crystal	space group	system	theory	remark	mean distance from N to 2 O neighbours (for the defect's N) [Å]
cubic yttrium oxide	#206	N_{O}-Ge_{Y} pair, defect charge +4, C1 point symmetry	PBEsol at r2SCAN's lattice	-	1.454
monoclinic hafnium oxide	#14	N_{i}-Zr_{Hf} pair, defect charge +1, C1 point symmetry	HSE06 at r2SCAN's lattice	-	1.452
m-zirconia	-	point defect N_{i}, defect charge +3, C1 point symmetry	PBEsol at r2SCAN's lattice	-	1.275
α-alumina	-	point defect N_{O}, defect charge +3, C1 point symmetry	HSE06 at r2SCAN's lattice	the structure may be metastable in r2SCAN	1.465